Computed values

cubic AuAl<sub>2</sub> [Fm-3m], potassium at the gold position; r2SCAN meta-GGA (remark: not checked against measurements); solution energy of K relative to bulk K and bulk Au 5.50 eV
Ag atom dissolved interstitially in amorphous SiOCN with 11% H content, charge -1, Fermi level at mid-gap, mean over cells' lowest sites; HSE06 on r2SCAN geometries (remark: not checked against measurements; the glass is a bond-switching model); dissolution energy with respect to a free Ag atom 0.12 eV
interstitial Ir in amorphous Zn<sub>2</sub>SiO<sub>4</sub>, charge +1, Fermi level at mid-gap, mean over cells' lowest sites; HSE06 on r2SCAN geometries (remark: not checked against measurements; a learned potential made the glass); dissolution energy with respect to a free Ir atom -4.68 eV
hexagonal TaN [P-62m], carbon at an interstitial site, most stable site, C taken from diamond; RPBE on rescaled r2SCAN geometries (remark: not checked against measurements; the lowest interstitial has a host atom off its site, which may take a high barrier to reach; in the undisturbed crystal it would dissolve less, bind to vacancies much more strongly and perhaps move faster); solution energy without ZPE correction 1.84 eV
Ti2CN [I41/amd], Pd on N's site, an ordered alloy; RPBE on r2SCAN geometries (remark: not checked against measurements); defect formation energy of dissolved Pd, chemical potentials set by bulk Pd and N<sub>2</sub> 5.64 eV
orthorhombic Ni<sub>2</sub>Si [Pnma], tin at the silicon position; r2SCAN meta-GGA (remark: not checked against measurements); solution energy of Sn relative to bulk Sn and bulk Si 1.82 eV
Ta2N [P-31m], Sb on Ta's site, rich limits set by the pure elements or spontaneous vacancies, ignoring other compounds; optB86b-vdW on r2SCAN geometries (remark: not checked against measurements); Sb impurity formation energy in the Ta-rich limit, referenced to bulk Sb 4.34 eV; Sb impurity formation energy in the N-rich limit, referenced to bulk Sb 2.79 eV
hexagonal VN [P-6m2], palladium at an interstitial site; PBEsol on r2SCAN geometries (remark: not checked against measurements; it pushes an atom of V off its site); E<sub>sol</sub>(Pd) vs. bulk Pd 13.20 eV
orthorhombic IrSi [Pnma], indium at the silicon position, rich limits set by the pure elements or spontaneous vacancies, ignoring other compounds; r2SCAN meta-GGA (remark: not checked against measurements); In impurity formation energy in the Ir-rich limit, referenced to bulk In 0.43 eV; In impurity formation energy in the Si-rich limit, referenced to bulk In 1.89 eV
an extra Au atom in amorphous Ti38B25N37, relaxed from the largest voids, mean over sites; PBEsol on r2SCAN geometries (remark: not checked against measurements; a learned potential made the glass); solution energy with bulk gold as the reference state 1.62 eV
tetragonal Nb<sub>4</sub>N<sub>3</sub> [I4/mmm], silicon at an interstitial site; optB86b-vdW on r2SCAN geometries (remark: not checked against measurements); E<sub>sol</sub>(Si) vs. bulk Si 2.89 eV
hexagonal Pd<sub>2</sub>Si [P-62m], ruthenium at the palladium position, the lowest of the inequivalent sites, rich limits set by the pure elements or spontaneous vacancies, ignoring other compounds; PBEsol on r2SCAN geometries (remark: not checked against measurements); Ru impurity formation energy in the Pd-rich limit, referenced to bulk Ru 0.96 eV; Ru impurity formation energy in the Si-rich limit, referenced to bulk Ru -0.19 eV
interstitial Y in amorphous Si<sub>3</sub>N<sub>4</sub>, charge +3, Fermi level at mid-gap, mean over cells' lowest sites; r2SCAN+rVV10 on r2SCAN geometries (remark: not checked against measurements; a learned potential made the glass; the guest binds to a flaw of the glass in some cells; the glass settled further in some cells); solution energy with bulk yttrium as the reference state -0.48 eV
trigonal W<sub>2</sub>C [P-31m], palladium at the carbon position, the lowest of the inequivalent sites; RPBE on r2SCAN geometries (remark: not checked against measurements); defect formation energy of dissolved Pd, carbon chemical potential from diamond, Pd from its bulk 4.88 eV
HfN [Fm-3m], Ca on Hf's site, rich limits set by the pure elements or spontaneous vacancies, ignoring other compounds; r2SCAN meta-GGA (remark: not checked against measurements); Ca impurity formation energy in the Hf-rich limit, referenced to bulk Ca -0.16 eV; Ca impurity formation energy in the N-rich limit, referenced to bulk Ca -1.04 eV
isolated Rh atom dissolved in bond-switching-generated amorphous SiO<sub>2</sub> of standard density, charge -1, Fermi level at mid-gap, mean over cells' lowest sites; r2SCAN+rVV10 on r2SCAN geometries (remark: not checked against measurements; the glass is a bond-switching model); solution energy with bulk rhodium as the reference state 5.29 eV; dissolution energy with respect to a free Rh atom -0.50 eV